Within HSE06, monoclinic ordered Sc0.5Al0.5N (#12) is found to have a calculated band-gap energy of 1.90 eV.
Within AM05, tetragonal HfSiO4 (#141) ([110]–[001] shear strain: +4.5%) is found to have a calculated band-gap energy of 5.38 eV. In the lab, unstrained HfSiO4 (amorphous) shows a band gap of 6.0 eV.
rhombohedral SrInGaSnO6 (#146) was studied in HSE06, where its calculated band-gap energy equals 3.34 eV.
Within r2SCAN, hexagonal Ti3Ir2Si3 (#189) (in the unit cell of Ti3Ir2Ge3) is found to have a calculated band-gap energy of 0.00 eV.
Within HSE06+D3(BJ), triclinic AuGaSe2 (#1) (in the unit cell of AuGaTe2) is found to have a calculated band-gap energy of 1.76 eV.
Within PBEsol, rhombohedral Ba2CuO2F (#166) is found to have a calculated band-gap energy of 2.27 eV.
Within TM, Ba4CaSe5 (R-3m) (+2.25% shear strain between [0001] and [1-100]) is found to have a calculated band-gap energy of 1.82 eV.
Within WC, MoRe8 (I4/mmm) is found to have a calculated band-gap energy of 0.00 eV.